Calculated properties

dissociative electron attachment to gas-phase CHCl2Br yielding Cl⁻ and CHClBr by ωB97M-V//ωB97X-D3(BJ) (remark: not checked against measurements) -> thermochemical threshold Eth(0 K) -0.40 eV
the gas-phase dissociative electron attachment e⁻ + BMe3(NH3) → BMe2(NH3)⁻ (as loosely held pieces) + CH3 by PBE0-D3(BJ)//ωB97X-D3(BJ) (remark: not checked against measurements) -> thermochemical threshold Eth(0 K) 4.63 eV
gas-phase dissociative electron attachment e⁻ + Mo(iPr)F5 → MoF5 + iPr⁻ by ωB97M-V//ωB97X-D3(BJ) (remark: not checked against measurements) -> thermochemical threshold Eth(0 K) 1.27 eV
gas-phase dissociative ionization e⁻ + AlMe2(OAc) → AlMe(OAc) + CH3⁺ + 2 e⁻ by r2SCAN-D4//ωB97X-D3(BJ) (remark: not checked against measurements) -> thermochemical threshold Eth(0 K) 13.57 eV
the gas-phase dissociative electron attachment e⁻ + WOI2 → WI2⁻ + O by PBE0-D3(BJ)//ωB97X-D3(BJ) (remark: not checked against measurements) -> thermochemical threshold Eth(0 K) 5.10 eV
gas-phase electron-impact dissociative ionization e + GaCl2(NH3) → GaCl(NH3)⁺ + Cl + 2e by r2SCAN-D4//ωB97X-D3(BJ) (remark: not checked against measurements) -> thermochemical threshold Eth(0 K) 10.74 eV
the gas-phase dissociative ionization e⁻ + CdCl → Cd⁺ + Cl + 2 e⁻ by ωB97M-V//ωB97X-D3(BJ) (remark: not checked against measurements) -> thermochemical threshold Eth(0 K) 10.80 eV
gas-phase dissociative electron attachment e⁻ + AcOEt → CH3C(O)OCH2⁻ + CH3, parent molecule: ethyl acetate by CCSD(T)//ωB97X-D3(BJ) (remark: not checked against measurements) -> thermochemical threshold Eth(0 K) 3.24 eV
gas-phase dissociative ionization e⁻ + BH3(NCMe) → BH2(NCMe) + H⁺ + 2 e⁻, NCMe: acetonitrile by CCSD(T)//ωB97X-D3(BJ) (remark: not checked against measurements) -> thermochemical threshold Eth(0 K) 16.87 eV
gas-phase electron-impact dissociative ionization e + MoCl5(NCO) → MoCl4(NCO)⁺ + Cl + 2e by B2GP-PLYP-D3(BJ)//ωB97X-D3(BJ) (remark: not checked against measurements) -> thermochemical threshold Eth(0 K) 10.26 eV
gas-phase dissociative electron attachment e⁻ + LaEtCl2 → LaEtCl + Cl⁻ by B2GP-PLYP-D3(BJ)//ωB97X-D3(BJ) (remark: not checked against measurements) -> thermochemical threshold Eth(0 K) 1.86 eV
gas-phase dissociative ionization e⁻ + GaCpCl2 → GaCpCl + Cl⁺ + 2 e⁻ by PBE0-D3(BJ)//ωB97X-D3(BJ) (remark: not checked against measurements) -> thermochemical threshold Eth(0 K) 17.06 eV
the gas-phase dissociative ionization e⁻ + GeHFCl → GeFCl⁺ + H + 2 e⁻ by r2SCAN-D4//ωB97X-D3(BJ) (remark: not checked against measurements) -> thermochemical threshold Eth(0 K) 11.87 eV
the gas-phase ion-pair formation e⁻ + Zr(vinyl)Cl3 → ZrCl3⁻ + C2H3⁺ + e⁻ by ωB97M-V//ωB97X-D3(BJ) (remark: not checked against measurements; a ground state's spin is unsure) -> thermochemical threshold Eth(0 K) 10.42 eV
the gas-phase dissociative electron attachment e⁻ + SeHPh → SeH⁻ + Ph by ωB97M-V//ωB97X-D3(BJ) (remark: not checked against measurements) -> thermochemical threshold Eth(0 K) 1.06 eV
the gas-phase dissociative electron attachment e⁻ + tBuF → CH3CFCH3⁻ + CH3, parent molecule: tert-butyl fluoride by r2SCAN-D4//ωB97X-D3(BJ) (remark: not checked against measurements) -> thermochemical threshold Eth(0 K) 3.44 eV